formula & system & theory & remark & ΔBE(In 3d) relative to the In mean in the defect-free film [eV] \\
\hline
non-crystalline In-Ga oxide of metal composition In:Ga = 3:1 & In atom (with a share of the trapped electrons; neighbours O at 2.07, 2.22 and 2.33 Å; nearest metal In at 3.06 Å; 4.11 Å from the defect) at interstitial H (charge -1; as a hydroxyl; nearest metals In at 2.3 Å, In at 2.4 Å, In at 2.7 Å, In at 2.9 Å and In at 2.9 Å) & HSE06 ΔSCF on r2SCAN geometries & not checked against measurements; a learned potential made the glass; metals trap two of the electrons, and in HSE06 such forms are almost never as stable as charge +1; without the cell's charged background, about 0.2 eV higher per unit of positive charge & -0.31 \\
amorphous In-Ga-Zn-O (In:Ga:Zn = 3:2:1) & In atom (with a share of the trapped electrons; neighbours O at 2.19, 2.25, 2.27 and 2.27 Å; nearest metal In at 2.98 Å; 2.76 Å from the defect) at interstitial H (charge -1; as a hydroxyl; nearest metals Ga at 2.5 Å, Ga at 2.6 Å, Ga at 2.6 Å, In at 2.8 Å and In at 2.8 Å) & LAK ΔSCF on r2SCAN geometries & not checked against measurements; a learned potential made the glass; it may ionize in a larger cell; metals trap two of the electrons, and in HSE06 such forms are almost never as stable as charge +1; includes a lasting rearrangement of the glass; without the cell's charged background, about 0.2 eV higher per unit of positive charge & -0.26 \\
non-crystalline In-Zn oxide of metal composition In:Zn = 2:1 & In atom (neighbours O at 2.08, 2.15, 2.19, 2.25 and 2.61 Å; H at 1.82 Å; nearest metal In at 3.04 Å; 1.82 Å from the defect) at interstitial H (charge -1; as H on metal; nearest metals In at 1.8 Å, In at 1.9 Å, Zn at 2.6 Å, In at 3.2 Å and Zn at 3.5 Å) & r2SCAN ΔSCF & not checked against measurements; a learned potential made the glass; usually not the lowest form at this charge; without the cell's charged background, about 0.2 eV higher per unit of positive charge & 0.06 \\